Simulation summary

A surface Ge atom (bonded to 3 Ge, and to Cl of the adsorbate; 0.6 Å below the adsorbate-free surface's top heavy atom) beside intact adsorbed AlCl3 on clean Ge(100)-p(2×2) with buckled dimers (surface concentration Γ = 0.78 nm⁻²) was studied in PBEsol ΔSCF on r²SCAN+rVV10 geometries (remark: its lab check passed, but had no case like this; a 3p hole stands in for the 3d one), where its core-level Ge 3d5/2 binding energy (from the vacuum level of the adsorbate-free surface, calibrated to one measured line) equals 34.16 eV and its core-level Ge 3d5/2 binding-energy shift (relative to the substrate's own line) equals 0.34 eV.